Computed values

formula & system & functional & out-of-plane displacement of outer bromine atoms (positive away from the slab centre) [Å] \\
\hline
vacancy-ordered double perovskite rubidium hexabromotitanate(IV) & (331) surface plane, outermost layer 2 Br (out of RbBr$_3$), subsurface RbBr (out of RbBr$_3$) and Ti & r2SCAN+rVV10 & 0.00 \\